First-principles data

InAl₃N₄ (space group Pm), neutral vacancy on the N sublattice (V_N) (site 4 of 8), 32-atom host supercell, chemical potentials taken from the elemental phases; HSE (remark: doubtful: it includes the strain energy of another functional's geometry); formation energy 3.55 eV